DFT results

[DFT (PBEsol)] Ti2Al5 (#139), neutral Al_Ti, Ti-rich case, periodic cell with 35 atoms: E_f = -0.26 eV
[DFT (PBEsol)] LaRuIrP2 (P4/nmm), neutral H interstitial, 30-atom cell, from the pure elements: E_f = 0.34 eV
[DFT (PBEsol)] V3Cu (#223), neutral Va_V, V-rich case, periodic cell with 32 atoms: E_f = 2.20 eV
[r2SCAN+D4] Ag2HgBr4 (#121), neutral Ar_i, 35 atoms per supercell, pure elements as reference (remark: doubtful: it includes the strain energy of another functional's geometry): E_f = 0.53 eV
[r2SCAN+D3(BJ)-ATM+SOC] Sn2SSe2Te (#12), neutral Se_i, 24 atoms per supercell, pure elements as reference (remark: doubtful: it includes the strain energy of another functional's geometry): E_f = 0.45 eV
[AM05] Al2TaNbO8 (#5), neutral Ta_Al (site 2 of 2), 24 atoms per supercell, pure elements as reference (remark: doubtful: it includes the strain energy of another functional's geometry): E_f = 2.70 eV
[MACE-MPA-0 (machine-learned potential)] B2NP (#115), neutral P_N, 64 atoms per supercell, pure elements as reference (remark: doubtful: it relaxed to a cell whose proportions differ from the given one's by over 8%): E_f = 2.17 eV
[DFT (PBEsol)] Sc2HfGa5 (I4mm), neutral Sc vacancy, 64-atom cell, from the pure elements (remark: doubtful): E_f = 2.40 eV